First-principles data

Formula, Space group, Case, Method, Calculated energy band gap [eV]
γ-cesium lead iodide(001) slab, "Pnma, no. 62", t_film = 8.8 Å, LDA, 2.49
LaAuS2, Pmma, -, GGA-PBEsol, 0.00
RhTeBr, "C2/m, no. 12", "sheet, 1 ML", HISS+SOC, 2.46
Zr₃Pt₂AuAl₃(10-10) slab, "P-62m, no. 189", t_film = 11.8 Å, r²SCAN+SOC, 0.00